Computed values

| crystal | case | functional | distance from As to its nearest bonded Ga neighbour [Å] | As-Ga bond length (max) [Å] | distance from surface As to the bonded Al atom of the adsorbate [Å] |
|---|---|---|---|---|---|
| clean GaAs(110) | surface As atom (bonded to 3 Ga, and to Al of the adsorbate; 0.2 Å below the adsorbate-free surface's top heavy atom) beside intact adsorbed AlMe2Cl, adsorbate coverage of 0.74 per nm² | r²SCAN+rVV10 | 2.43 | 2.49 | 2.55 |